First-principles data

When an isolated pair of neutral Ne and Lu atoms (lowest electronic state found, classical scattering by the repulsive part of the potential, by centre-of-mass energy) is calculated with scalar-relativistic r²SCAN (remark: not checked against measurements), the momentum-transfer cross section at 100 eV is 3.25 Å², the momentum-transfer cross section at 300 eV is 1.91 Å², the momentum-transfer cross section at 1000 eV is 1.01 Å² and the momentum-transfer cross section at 3000 eV is 0.500 Å².
We ran scalar-relativistic PBE0 on an isolated pair of neutral C and Ru atoms (lowest electronic state found, classical scattering by the repulsive part of the potential, by centre-of-mass energy) (remark: not checked against measurements) and found that its momentum-transfer cross section at 100 eV is 2.29 Å², its momentum-transfer cross section at 300 eV is 1.43 Å², its momentum-transfer cross section at 1000 eV is 0.686 Å² and its momentum-transfer cross section at 3000 eV is 0.302 Å².